crystal & case & theory & r(Ru···C) of the scissile bond in the transition structure [angstrom] & absolute value of the transition-state imaginary frequency, frozen slab [cm-1] & transition-state net Bader charge of the adsorbate [e] & ZPE correction to Ea,fwd [eV] \\
\hline
the reaction Ru(hfac)(CO)2* → Ru(hfac)(CO)* + CO* on Ru(0001) & hfac: hexafluoroacetylacetonate & rev-vdW-DF2 & 2.88 & 61 & -1.31 & -0.01 \\